DFT results

aqueous [Zn(SO4)2(H2O)4]²⁻, octahedral, singlet, ligand bound by 2 sulfuryl O; ligand, in any protonation state: sulfate; B3LYP-D4/C-PCM with no outer waters; bond length from Zn to the ligand's sulfuryl O: 2.088 Å; shortest Zn–O(water) distance: 2.153 Å; longest Zn–water bond distance: 2.162 Å
water-solvated [Zn(SO$_4$)(H$_2$O)$_5$] complex, octahedral, singlet, ligand bound by 1 sulfuryl O; ligand, in any protonation state: sulfate; B3LYP-D4/C-PCM with no outer waters; bond length from Zn to the ligand's sulfuryl O: 2.070 Å; shortest Zn–O(water) distance: 2.134 Å; longest Zn–water bond distance: 2.147 Å